Calculated properties

r2SCAN+U gives Nd4 Ni3 O10 (P21/c, #14) a DOS at the Fermi level of 0.12 per eV per atom.
DFT-r2SCAN gives MgInAlS4 (I-4) a pressure derivative of the band gap of 100 meV/GPa, a computed change in band gap per unit volumetric strain of -3.88 eV, a computed rate of change of the minimum vertical gap with the natural logarithm of volume of -3.83 eV and a bulk modulus of 38.8 GPa.